| formula | symmetry | system | functional | result |
|---|---|---|---|---|
| TlScF6 | R-3 | - | hybrid DFT (HSE06) | elastic stiffness coefficient c33 45.19 GPa; elastic stiffness coefficient c44 21.04 GPa; polycrystalline Poisson's ratio ν (Hill average) -0.007; vL (polycrystal) 2.777 km/s; vt (polycrystal) 1.971 km/s; Debye temperature (elastic) 245.3 K |
| Zr2Te | P63/mmc | on the lattice of Ti2Te | DFT (r2SCAN) | elastic stiffness coefficient c33 327.1 GPa; elastic stiffness coefficient c44 87.98 GPa; polycrystalline Poisson's ratio ν (Hill average) 0.376; vL (polycrystal) 5.515 km/s; vt (polycrystal) 2.463 km/s; Debye temperature (elastic) 303.8 K |
| rhombohedral Sr2IrGe | R3m | - | DFT (PBEsol) | elastic stiffness coefficient c33 29.45 GPa; elastic stiffness coefficient c44 3.07 GPa; polycrystalline Poisson's ratio ν (Hill average) 0.342 |
| rhombohedral CdSiH6 | R-3 | - | DFT (r2SCAN) | elastic stiffness coefficient c33 75.88 GPa; elastic stiffness coefficient c44 26.74 GPa; polycrystalline Poisson's ratio ν (Hill average) 0.186; vL (polycrystal) 4.142 km/s; vt (polycrystal) 2.573 km/s; Debye temperature (elastic) 399.4 K |
| Ti2Cu2GeSiSb2 | P-4m2 | on the lattice of Zr2Cu2GeSiSb2 | DFT (r2SCAN) | elastic stiffness coefficient c33 87.82 GPa; elastic stiffness coefficient c44 37.51 GPa; polycrystalline Poisson's ratio ν (Hill average) 0.270; vL (polycrystal) 4.302 km/s; vt (polycrystal) 2.415 km/s; Debye temperature (elastic) 302.3 K |
| rhombohedral SrPdBr6 | R-3 | - | hybrid DFT (HSE06) | elastic stiffness coefficient c33 37.35 GPa; elastic stiffness coefficient c44 11.20 GPa; vt (polycrystal) 1.358 km/s; Debye temperature (elastic) 143.6 K |
| CdI2-type nickel(IV) oxide | - | - | rev-vdW-DF2 | elastic stiffness coefficient c33 39.53 GPa; elastic stiffness coefficient c44 11.06 GPa; polycrystalline Poisson's ratio ν (Hill average) 0.245 |
| hexagonal Sc3SnO2 | P63/mmc | - | DFT (r2SCAN) | elastic stiffness coefficient c33 219.7 GPa; elastic stiffness coefficient c44 86.08 GPa; polycrystalline Poisson's ratio ν (Hill average) 0.241; vL (polycrystal) 6.641 km/s; vt (polycrystal) 3.877 km/s; Debye temperature (elastic) 522.6 K |
| tetragonal ScPt6Cd | P4/mmm | constrained to the ScPt6Zn lattice | DFT (r2SCAN) | elastic stiffness coefficient c33 355.3 GPa; elastic stiffness coefficient c44 126.2 GPa; polycrystalline Poisson's ratio ν (Hill average) 0.336; vL (polycrystal) 4.666 km/s; vt (polycrystal) 2.318 km/s; Debye temperature (elastic) 312.3 K |
| tetragonal Mg3PtAu2 | P4/mmm | - | DFT (r2SCAN) | elastic stiffness coefficient c33 128.3 GPa; elastic stiffness coefficient c44 66.07 GPa; polycrystalline Poisson's ratio ν (Hill average) 0.337 |
| tetragonal Cs2AgGeBr5Cl | I4mm | - | hybrid DFT (HSE06) | elastic stiffness coefficient c33 33.52 GPa; elastic stiffness coefficient c44 11.25 GPa; polycrystalline Poisson's ratio ν (Hill average) 0.306; vL (polycrystal) 2.909 km/s; vt (polycrystal) 1.537 km/s; Debye temperature (elastic) 160.9 K |
| tetragonal Ti6CoCu | I4/mmm | - | hybrid DFT (HSE06) | elastic stiffness coefficient c33 188.8 GPa; elastic stiffness coefficient c44 93.83 GPa; polycrystalline Poisson's ratio ν (Hill average) 0.281; vL (polycrystal) 6.523 km/s; vt (polycrystal) 3.598 km/s; Debye temperature (elastic) 481.5 K |
| hexagonal Ge3Si3N8 | P-6 | - | DFT (PBEsol) | elastic stiffness coefficient c33 471.1 GPa; elastic stiffness coefficient c44 80.21 GPa; polycrystalline Poisson's ratio ν (Hill average) 0.299; calculated Vickers hardness (empirical relation) 14.77 GPa; vL (polycrystal) 8.878 km/s; vt (polycrystal) 4.756 km/s |
| Ir4Cu3Al | I4/mmm | - | DFT (PBEsol) | elastic stiffness coefficient c33 303.7 GPa; elastic stiffness coefficient c44 160.7 GPa; polycrystalline Poisson's ratio ν (Hill average) 0.350; vL (polycrystal) 4.885 km/s; vt (polycrystal) 2.345 km/s; Debye temperature (elastic) 334.8 K |
| Sr2ZrO2Se2 | I4/mmm | - | DFT (LDA) | elastic stiffness coefficient c33 122.5 GPa; elastic stiffness coefficient c44 33.61 GPa; polycrystalline Poisson's ratio ν (Hill average) 0.243; vL (polycrystal) 5.351 km/s; vt (polycrystal) 3.119 km/s; Debye temperature (elastic) 383.1 K |
| trigonal TlGeP | P3m1 | - | DFT (PBEsol) | elastic stiffness coefficient c33 121.6 GPa; elastic stiffness coefficient c44 27.81 GPa; polycrystalline Poisson's ratio ν (Hill average) 0.267; vL (polycrystal) 3.842 km/s; vt (polycrystal) 2.166 km/s; Debye temperature (elastic) 243.1 K |
| tetragonal LuNiSi | I41md | - | hybrid DFT (HSE06) | elastic stiffness coefficient c33 206.3 GPa; elastic stiffness coefficient c44 52.06 GPa; polycrystalline Poisson's ratio ν (Hill average) 0.309; vL (polycrystal) 4.763 km/s; vt (polycrystal) 2.506 km/s; Debye temperature (elastic) 322.9 K |
| hexagonal KVSe2 | P63/mmc | constrained to the KNbSe2 lattice | DFT (LDA) | elastic stiffness coefficient c33 113.6 GPa; elastic stiffness coefficient c44 33.53 GPa; polycrystalline Poisson's ratio ν (Hill average) 0.201; vL (polycrystal) 4.471 km/s; vt (polycrystal) 2.736 km/s; Debye temperature (elastic) 323.5 K |
| hexagonal Hf3Zr3CoSb2 | P-62m | - | SG4 | elastic stiffness coefficient c33 206.1 GPa; elastic stiffness coefficient c44 95.38 GPa; polycrystalline Poisson's ratio ν (Hill average) 0.250; vL (polycrystal) 4.843 km/s; vt (polycrystal) 2.795 km/s; Debye temperature (elastic) 338.8 K |
| tetragonal Ba2RuCdN | P4/mmm | constrained to the Ba2RuZnN lattice | hybrid DFT (HSE06) | elastic stiffness coefficient c33 286.9 GPa; elastic stiffness coefficient c44 24.94 GPa; polycrystalline Poisson's ratio ν (Hill average) 0.293; vL (polycrystal) 4.030 km/s; vt (polycrystal) 2.181 km/s; Debye temperature (elastic) 247.4 K |
| tetragonal V5ReRu4 | P4/mmm | - | DFT (r2SCAN) | elastic stiffness coefficient c33 406.3 GPa; elastic stiffness coefficient c44 109.6 GPa; polycrystalline Poisson's ratio ν (Hill average) 0.329; vL (polycrystal) 6.321 km/s; vt (polycrystal) 3.188 km/s; Debye temperature (elastic) 447.8 K |
| tetragonal BaIrRhP2 | I-4m2 | - | DFT (r2SCAN) | elastic stiffness coefficient c33 129.7 GPa; elastic stiffness coefficient c44 34.13 GPa; polycrystalline Poisson's ratio ν (Hill average) 0.275; vL (polycrystal) 4.633 km/s; vt (polycrystal) 2.580 km/s; Debye temperature (elastic) 315.6 K |
| hexagonal Mo3GaC2 | P63/mmc | - | DFT (PBEsol) | elastic stiffness coefficient c33 359.0 GPa; elastic stiffness coefficient c44 128.1 GPa; polycrystalline Poisson's ratio ν (Hill average) 0.292; vL (polycrystal) 6.714 km/s; vt (polycrystal) 3.639 km/s; Debye temperature (elastic) 525.8 K |
| rhombohedral Lu4AuCu2Ga | R-3m | constrained to the Sc4AuCu2Ga lattice | DFT (r2SCAN) | elastic stiffness coefficient c33 236.5 GPa; elastic stiffness coefficient c44 45.72 GPa; polycrystalline Poisson's ratio ν (Hill average) 0.340; vL (polycrystal) 4.065 km/s; vt (polycrystal) 2.001 km/s; Debye temperature (elastic) 255.0 K |